According to HISS, Mg2Zn6S2Te5I [Cm] (far pair) has a calculated energy gap between occupied and unoccupied states of 1.930 eV.